compound	functional	remark	RI at 633 nm
amorphous (Al₂O₃)₀.₂₉₉(ZnO)₀.₅₀₇(In₂O₃)₀.₁₉₄	r2SCAN with HSE06's shift	a learned potential made the glass	1.877
amorphous Sn56In34Si10 oxide	r2SCAN with HSE06's shift	a learned potential made the glass	2.026
amorphous (ZnO)₀.₇₀₁(Ga₂O₃)₀.₁₄₉(In₂O₃)₀.₁₄₉	r2SCAN with HSE06's shift	a learned potential made the glass	2.035
amorphous Si₅₄N₃₁H₁₅ (at.%, mass density 2.402 g cm⁻³)	r2SCAN with HSE06's shift	a learned potential made the glass; this method failed a lab check: refractive index	2.811
amorphous (SnO₂)₀.₈₂₄(Ga₂O₃)₀.₀₈₈(In₂O₃)₀.₀₈₈	r2SCAN with HSE06's shift	a learned potential made the glass	2.065
amorphous Si₄₁C₂₁N₃₈ (at.%, mass density 2.297 g cm⁻³)	r2SCAN with HSE06's shift	a learned potential made the glass; this method failed a lab check: refractive index	2.254
amorphous Si61C20N19 at 2.745 g/cm³	r2SCAN with HSE06's shift	a learned potential made the glass; this method failed a lab check: refractive index	3.146
amorphous Si₀.₈La₀.₂O₀.₇₆N₀.₇₆	r2SCAN with HSE06's shift	a learned potential made the glass	1.875
amorphous (In₂O₃)₀.₄₈₁(ZnO)₀.₃₇(SiO₂)₀.₁₄₈	r2SCAN with HSE06's shift	a learned potential made the glass	2.048
amorphous Si58La36Zn6 oxide	r2SCAN with HSE06's shift	a learned potential made the glass	1.749
amorphous Zn-Ga-Sn-O (cation ratio Zn:Ga:Sn = 69:26:5)	r2SCAN with HSE06's shift	a learned potential made the glass	2.005
amorphous (SiO₂)₀.₇₂₆(La₂O₃)₀.₂₃₆(B₂O₃)₀.₀₃₈	r2SCAN with HSE06's shift	a learned potential made the glass	1.730
amorphous Si₇₆H₂₄ (at.%, mass density 2.285 g cm⁻³)	r2SCAN with HSE06's shift	a learned potential made the glass; this method failed a lab check: refractive index	3.891
amorphous In74Si26 oxide	r2SCAN with HSE06's shift	a learned potential made the glass	1.946
amorphous Si₆₁C₃₉ (at.%, mass density 2.537 g cm⁻³)	r2SCAN with HSE06's shift	a learned potential made the glass; this method failed a lab check: refractive index	3.309
amorphous (In₂O₃)₀.₆₅₂(SnO₂)₀.₂₆₁(Ga₂O₃)₀.₀₈₇	r2SCAN with HSE06's shift	a learned potential made the glass	2.123
amorphous Zn62Sn21Al17 oxide	r2SCAN with HSE06's shift	a learned potential made the glass	1.958
amorphous Si₉₀N₁₀ (at.%, mass density 2.456 g cm⁻³)	r2SCAN with HSE06's shift	a learned potential made the glass; this method failed a lab check: refractive index	4.175
amorphous Zn64Zr20Sn16 oxide	r2SCAN with HSE06's shift	a learned potential made the glass	2.061
amorphous (ZnO)₀.₅₂₁(SnO₂)₀.₄₁₅(Ga₂O₃)₀.₀₆₄	r2SCAN with HSE06's shift	a learned potential made the glass	2.052
amorphous Zn70In13Ga10Sn7 oxide	r2SCAN with HSE06's shift	a learned potential made the glass	2.050
amorphous (Ga₂O₃)₀.₆₁₅(In₂O₃)₀.₁₆₅(ZnO)₀.₁₆₅(Al₂O₃)₀.₀₅₅	r2SCAN with HSE06's shift	a learned potential made the glass	1.924
amorphous (SnO₂)₀.₈₈₉(Ga₂O₃)₀.₁₁₁	r2SCAN with HSE06's shift	a learned potential made the glass	2.057
amorphous C61H24B15 at 2.814 g/cm³	r2SCAN with HSE06's shift	a learned potential made the glass; this method failed a lab check: refractive index	2.613